Simulation summary

Pca2₁ ZrO2 with 3.12% Ni on cation sites, compensated by vacancies on 1.56% of O sites, stress-free, one SQS (Zr31NiO63), homogeneous switching, polar layers become spacers and spacers become polar
functional: r2SCAN+rVV10
remark: this method missed its lab check; real films switch at far lower fields
homogeneous-switching coercive field from the path's steepest slope, forward: 9.7 MV/cm
intrinsic coercive field for backward switching, from the steepest slope of the energy path: 7.3 MV/cm

Ge-doped polar orthorhombic ZrO2 (Pca2₁) with Ge on 6.25% of cation sites, (111) film with εxx = εyy = +1% in the film plane, one Zr30Ge2O64 SQS supercell, homogeneous reversal via space group Pbcm, O atoms traversing the cation planes
functional: r2SCAN+rVV10
remark: this method missed its lab check; real films switch at far lower fields
homogeneous-switching coercive field from the path's steepest slope, forward: 16.9 MV/cm
intrinsic coercive field for backward switching, from the steepest slope of the energy path: 17.6 MV/cm

Pca2₁ ZrO2 with 18.8% Sb on cation sites, compensated by vacancies on 4.69% of O sites, unstressed, one Zr26Sb6O61 SQS, uniform polarization inversion, SA-type oxygen displacement across the cation planes, Pbcm structure on the path
functional: r2SCAN
remark: the same calculation in r2SCAN+rVV10 missed its lab check; real films switch at far lower fields
homogeneous-switching coercive field from the path's steepest slope, forward: 17.4 MV/cm
intrinsic coercive field for backward switching, from the steepest slope of the energy path: 10.6 MV/cm

wurtzite AlN carrying Zn on the cation sublattice at 2.08% site occupancy and O on the anion sublattice at 2.08% site occupancy, fully relaxed, one Al47ZnN47O SQS, uniform switching through the layered hexagonal (P6_3/mmc) structure
functional: r2SCAN
remark: the same calculation in r2SCAN+rVV10 missed its lab check; real films switch at far lower fields
homogeneous-switching coercive field from the path's steepest slope, forward: 32.3 MV/cm
intrinsic coercive field for backward switching, from the steepest slope of the energy path: 32.6 MV/cm

wurtzite AlN with 6.25% Zn and 2.08% W on the cation sublattice, fully relaxed, one Al44Zn3WN48 SQS, uniform switching through the layered hexagonal (P6_3/mmc) structure
functional: r2SCAN
remark: the same calculation in r2SCAN+rVV10 missed its lab check; real films switch at far lower fields
homogeneous-switching coercive field from the path's steepest slope, forward: 28.5 MV/cm
intrinsic coercive field for backward switching, from the steepest slope of the energy path: 29.7 MV/cm

Si-doped polar orthorhombic ZrO2 (Pca2₁) with Si on 6.25% of cation sites, (111) film with εxx = εyy = -2% in the film plane, one Zr30Si2O64 SQS supercell, homogeneous reversal via space group Pbcm, O atoms traversing the cation planes
functional: r2SCAN+rVV10
remark: this method missed its lab check; the polar phase is strongly distorted; real films switch at far lower fields
homogeneous-switching coercive field from the path's steepest slope, forward: 28.7 MV/cm
intrinsic coercive field for backward switching, from the steepest slope of the energy path: 16.1 MV/cm

polar orthorhombic (Pca21) Hf0.5Zr0.5O2 with Ca on 3.12% of the cation sites and compensating vacancies on 1.56% of the O sites, (001) film at -3% biaxial strain, one quasi-random Zr16Hf15CaO63 cell, uniform polarization reversal with oxygen crossing the cation planes, through Pbcm
functional: LDA
remark: the same calculation in r2SCAN+rVV10 missed its lab check; real films switch at far lower fields
homogeneous-switching coercive field from the path's steepest slope, forward: 18.9 MV/cm
intrinsic coercive field for backward switching, from the steepest slope of the energy path: 21.1 MV/cm

HfO2:(V,N) in the polar Pca2₁ phase, 3.12% cation-site V and 1.56% anion-site N, stress-free, one SQS (Hf31VO63N), homogeneous switching, polar layers become spacers and spacers become polar
functional: r2SCAN+rVV10
remark: this method missed its lab check; real films switch at far lower fields
homogeneous-switching coercive field from the path's steepest slope, forward: 15.0 MV/cm
intrinsic coercive field for backward switching, from the steepest slope of the energy path: 13.7 MV/cm